DFT results

With vdW-DF-C09, we obtain for Sb substituting for Ca in CaTi2O4 [Cmcm] (1 in 6) (remark: doubtful: it includes the strain energy of another functional's geometry) a substitutional energy of 7.45 eV.